Calculated properties

[rev-vdW-DF2] SiH2I adsorbed on Si-terminated TaSi2(10-12) precovered with 6.5 I per nm², 1.53 nm² cell (remark: the surface itself rearranges; the layer rearranges into a higher form than its reference, and a lower one may exist; the search may have missed a lower arrangement of the layer): minimum Si(ads)-Si(surf) bond distance = 2.28 Å, nearest-neighbour Si_ads–Ta_surf distance = 2.94 Å, nearest-neighbour H_ads–Ta_surf distance = 2.04 Å, r_max(Si–H), adsorbate-internal bonds = 1.60 Å, Si–I bond length in the adsorbate = 2.48 Å
[rev-vdW-DF2] SiHCl2 on dmap-precovered Ni/Si-terminated NiSi(111) (1.9 dmap/nm²), 1.54 nm² cell, dmap: 1-dimethylamino-2-propoxide (remark: the layer has a lower arrangement that the search missed): minimum Si(ads)-Si(surf) bond distance = 2.34 Å, r_max(Cl–Si), adsorbate-internal bonds = 2.12 Å, Si–H bond length in the adsorbate = 1.49 Å
[rev-vdW-DF2] SiHI2/C54-TiSi2(111) (Si termination, Cl precoverage 10.3 nm⁻²), surface cell area 1.36 nm² (remark: the surface itself rearranges; the layer has a lower arrangement that the search missed; may include a further rebuilding of the surface): minimum Si(ads)-Si(surf) bond distance = 2.44 Å, r_max(I–Si), adsorbate-internal bonds = 2.48 Å, Si–H bond length in the adsorbate = 1.49 Å
[rev-vdW-DF2] SiHI2/Si-terminated NiSi2(111) with an I precoverage of 6.1 nm⁻², surface cell area 1.15 nm²: minimum Si(ads)-Si(surf) bond distance = 2.40 Å, nearest-neighbour I_ads–Si_surf distance = 2.77 Å, r_max(I–Si), adsorbate-internal bonds = 2.61 Å, Si–H bond length in the adsorbate = 1.48 Å